When the 14 Ga atoms in amorphous phase of In-Ga-Zn-O with 2:1:2 cation stoichiometry (defect-free, quenched sample 7) is calculated with LAK on r2SCAN geometries (remark: such values missed their lab check; a learned potential made the glass), the mean size of the quadrupole coupling C_Q of ⁷¹Ga (over all) is 16.3 MHz, the mean size of the quadrupole coupling C_Q of ⁷¹Ga (over the 7 bonded to 4 O) is 15.6 MHz and the mean size of the quadrupole coupling C_Q of ⁷¹Ga (over the 7 bonded to 5 O) is 16.9 MHz.

We ran LAK on r2SCAN geometries on the 72 Ga atoms in amorphous Ga2O3 (defect-free, quenched sample 7) (remark: such values missed their lab check; a learned potential made the glass) and found that its mean size of the quadrupole coupling C_Q of ⁷¹Ga (over all) is 16.7 MHz, its mean size of the quadrupole coupling C_Q of ⁷¹Ga (over the 37 bonded to 4 O) is 16.7 MHz, its mean size of the quadrupole coupling C_Q of ⁷¹Ga (over the 29 bonded to 5 O) is 16.9 MHz and its mean size of the quadrupole coupling C_Q of ⁷¹Ga (over the 6 bonded to 6 O) is 15.8 MHz.